Calculated properties

r2SCAN gives Al2Ga3InN6 (Pmm2) (remark: without LO-TO splitting) a maximum zone-center phonon frequency (no LO-TO splitting) of 776 cm-1.
PET-OMat-S (machine-learned potential) predicts that Hg3Mg5S8 (P3m1) (remark: without LO-TO splitting) has a maximum zone-center phonon frequency (no LO-TO splitting) of 365 cm-1.